First-principles data

When ordered Sn0.5Ge0.5 (#194) is calculated with GFN1-xTB (tight binding), the total-energy difference E − E_P3m1 is -208.2 meV/atom.
When 2H-SiC (P63mc) (started as wurtzite) is calculated with LDA, the total-energy difference E − E_P3m1 is 4.92 meV/atom.